Calculated properties

* HfZrO4 (Pc, no. 7), point defect Au_Hf, total magnetization (μB): 0 for q = -1, 1 for q = -2: DD-r²SCAN + one-dimensional multiphonon theory with HSE06 coupling (remark: the host also self-traps holes; other routes probably dominate; depends on where the coupling is taken; such values missed their lab check badly, and real capture can be far faster) direct NMP hole capture cross section, 300 K, charge state -2 2.3e-22 cm²
* ZB GaAs, point defect W_i, charge +3, spin 3/2, about Td symmetry, nucleus: As with 4 Ga at 2.44 to 2.45 Å, 8.52 Å from the atom with the most spin, mean of 12 alike: PBEsol on HSE06 geometries (remark: the isotropic part lacks core polarization; in a test radical the isotropic part was over 25% off the all-electron value) isotropic part of the ⁷⁵As hyperfine interaction 1.15 MHz, axial hyperfine interaction parameter b for ⁷⁵As (where A∥ = a + 2b) 0.50 MHz